DFT results

Tricarbonyl(cycloheptatriene)molybdenum adsorbed on a full inhibitor layer of aniline (bound by aniline → C6H6N* + ½ H2; 2.7 per nm²) on bare W(110) (1.48 nm² cell, gas at 10 Pa) was studied in transition-state theory on rev-vdW-DF2//r²SCAN+rVV10 (remark: not checked against measurements; with estimated vibrations), where its lg θeq for molecular adsorption at 250 °C, with no reactions considered equals -8.6.
H2O adsorbed on a full inhibitor layer of butyltrihydroxysilane (bound by Si(nBu)(OH)3 + OH* → SiC4H11O3* + H2O; 4.2 per nm²) on amorphous HfO2 with 6.7 OH/nm² (A = 1.19 nm², P = 10 Pa) was studied in transition-state theory on rev-vdW-DF2//r²SCAN+rVV10 (remark: r2SCAN+rVV10 missed its lab check on layers' densities and losses; one patch of a glass that a learned potential made; the reference surface relaxed to a lower form), where its lg θeq for molecular adsorption at 250 °C, with no reactions considered equals -5.0.
(1-ethyl-1,4-cyclohexadiene)(ethylbenzene)ruthenium adsorbed on amorphous Si3N4 slab terminated by F (4.3 per nm²) and NH (4.3 per nm²) (A = 1.16 nm², P = 10 Pa) was studied in transition-state theory on HSE06-D3(BJ)//r²SCAN+rVV10 (remark: not checked against measurements; crowded by its periodic images; one patch of a glass that a learned potential made; the slab has a lower form), where its lg θeq for molecular adsorption at 250 °C, with no reactions considered equals -4.6.
Within transition-state theory on ωB97M-V//r²SCAN+rVV10, bis(ethylcyclopentadienyl)ruthenium adsorbed on a full inhibitor layer of aniline (bound by aniline → C6H6N* + H*; 1.4 per nm²) on a-SiO2 in the dried state (surface concentration of free OH: 1.4/nm²) with Si sites that are strained and exposed (A = 1.45 nm², P = 10 Pa) (remark: not checked against measurements; one patch of a glass that a learned potential made; the slab has a lower form; with estimated vibrations) is found to have a lg θeq for molecular adsorption at 250 °C, with no reactions considered of -4.7.
H2 adsorbed on TiN(111) with a full O overlayer on the next-layer N sites, a third of it H-terminated, carrying O-MoF5* from MoF6 + O-H* → O-MoF5* + HF (A = 0.93 nm², P = 10 Pa) was studied in transition-state theory on optB88-vdW//r²SCAN+rVV10 (remark: not checked against measurements), where its lg θeq for molecular adsorption at 250 °C, with no reactions considered equals -6.9.
Tricarbonyl(trimethylenemethane)ruthenium adsorbed on a full inhibitor layer of HCOOH (bound by HCOOH → CHO2* + ½ H2; 6.7 per nm²), less one molecule per cell, on Cu(111) (clean surface) (A = 1.48 nm², P = 10 Pa) was studied in transition-state theory on optB88-vdW//r²SCAN+rVV10 (remark: not checked against measurements; with estimated vibrations), where its lg θeq for molecular adsorption at 250 °C, with no reactions considered equals -5.9.
Within transition-state theory on HSE06-D3(BJ)//r²SCAN+rVV10, tetrakis(dimethylamido)hafnium adsorbed on a full inhibitor layer of 3-hexyne (bound by hexyne + H* → C6H11*; 2.8 per nm²), less one molecule per cell, on w-CoO(0001) with a bridging OH density of 5.7 × 10¹⁴ cm⁻² (Co native oxide model) (A = 1.40 nm², P = 10 Pa) (remark: not checked against measurements; it binds more strongly between the inhibitors; rates may be too high at low temperature; with estimated vibrations) is found to have a lg θeq for molecular adsorption at 250 °C, with no reactions considered of -7.0.
Tricarbonyl(trimethylenemethane)ruthenium adsorbed on a full inhibitor layer of (3-aminopropyl)triethoxysilane (bound by APTES → SiC9H22NO3* + ½ H2; 1.3 per nm²), less one molecule per cell, on Ru(0001) (clean surface) (A = 1.57 nm², P = 10 Pa) was studied in transition-state theory on r²SCAN+rVV10 (remark: not checked against measurements; with estimated vibrations), where its lg θeq for molecular adsorption at 250 °C, with no reactions considered equals -2.8.
(cyclopentadienyl)indium adsorbed on a full inhibitor layer of (dimethylamino)trimethylsilane (bound by SiMe3(NMe2) + H* → SiC3H9* + C2H7N; 2.7 per nm²) on amorphous Al2O3 with 7.2 OH per nm² (1.11 nm² cell, gas at 10 Pa) was studied in transition-state theory on HSE06-D3(BJ)//r²SCAN+rVV10 (remark: not checked against measurements; one patch of a glass that a learned potential made; the slab has a lower form; with estimated vibrations), where its lg θeq for molecular adsorption at 250 °C, with no reactions considered equals -6.6.
H2 adsorbed on amorphous MoO3 with 4.1 OH per nm² (a model of molybdenum's native oxide), carrying the product of MoOCl4 → MoOCl3* + Cl* (A = 1.46 nm², P = 10 Pa) was studied in transition-state theory on HSE06-D3(BJ)//r²SCAN+rVV10 (remark: not checked against measurements; one patch of a glass that a learned potential made; the precursor's own reaction is doubtful), where its lg θeq for molecular adsorption at 250 °C, with no reactions considered equals -6.6.
Within transition-state theory on ωB97M-V//r²SCAN+rVV10, H2 adsorbed on (0001) face of AlN with NH2 on three quarters of the surface aluminum atoms and NH3 on the remainder, after MoOF4 converts one N-H* site to N-MoOF3* with loss of HF (A = 1.00 nm², P = 10 Pa) (remark: not checked against measurements; the polar slab has an unscreened field; the precursor's own reaction is doubtful; the reference surface relaxed to a lower form) is found to have a lg θeq for molecular adsorption at 250 °C, with no reactions considered of -7.7.
Within transition-state theory on HSE06-D3(BJ)//r²SCAN+rVV10, H2 adsorbed on hydroxylated monoclinic ZrO2(-111), with 4.5 bridging OH per nm², carrying the product of O-H* + MoO2Br2 → O-MoO2Br* + HBr (1.33 nm² cell, gas at 10 Pa) (remark: not checked against measurements) is found to have a lg θeq for molecular adsorption at 250 °C, with no reactions considered of -7.7.
Bis(ethylbenzene)molybdenum adsorbed on amorphous WO3 with 4.1 OH per nm² (a model of tungsten's native oxide) (1.46 nm² cell, gas at 10 Pa) was studied in transition-state theory on rev-vdW-DF2//r²SCAN+rVV10 (remark: not checked against measurements; an electron probably moves on adsorption; one patch of a glass that a learned potential made; the adsorbed molecule is an ion), where its lg θeq for molecular adsorption at 250 °C, with no reactions considered equals -1.5.
Within transition-state theory on r²SCAN+rVV10, tetrakis(dimethylamido)hafnium adsorbed on a full inhibitor layer of 3-hexyne (bound by hexyne → C6H9* + ½ H2; 3.2 per nm²), less one molecule per cell, on bare cubic TaN(100), distorted (A = 1.54 nm², P = 10 Pa) (remark: not checked against measurements; its electronic state is in doubt; the ideal slab's distortion is peculiar to this cell; with estimated vibrations) is found to have a lg θeq for molecular adsorption at 250 °C, with no reactions considered of -5.4.